the reaction SiCl3OC(CH3)(CHC(CH3)(O))* → acac* + SiCl3* on Ni/Si-terminated NiSi(010) (axes b < a < c), acac: acetylacetonate / RPBE//rev-vdW-DF2 (remark: not checked against measurements; a lower, chelated state may have been missed; may include a sideways shift of the top layer, which this method favours) / reaction energy (each species adsorbed separately): -1.07 eV
amorphous phase of In-Ga-Zn-O with 1:2:1 cation stoichiometry, Zn atom (bonded to 5 O; 3.83 Å from the defect) at interstitial H (charge -1; as H on metal; nearest metals Ga at 1.6 Å, Ga at 1.8 Å, Ga at 2.8 Å, In at 3.0 Å and Ga at 3.2 Å) / r²SCAN (remark: such values missed their lab check; a learned potential made the glass; usually not the lowest form at this charge) / quadrupole coupling C_Q of ⁶⁷Zn: 18.5 MHz / field-gradient asymmetry η: 0.22
monoclinic HfO₂ in #14, calcium dopant on a hafnium site neighboring a tungsten dopant on a hafnium site, charge -2, spin 1, about C1 symmetry, nucleus: Hf with 7 O at 1.97 to 2.30 Å, 3.39 Å from the atom with the most spin / HSE / net spin on the atom (in its Voronoi cell): 0.015 electrons / net d spin on the atom (in its PAW sphere): 0.014 electrons
a single Ga adatom on monolayer 1T-PtS2 / HSE06+D3(BJ)//r²SCAN+rVV10 (remark: the same calculation in r2SCAN+rVV10 missed its lab check on metal adatoms; D3's coefficients switch near this geometry; may depend on the cell and k-mesh) / adsorption energy from the free atom (negative if bound): -1.778 eV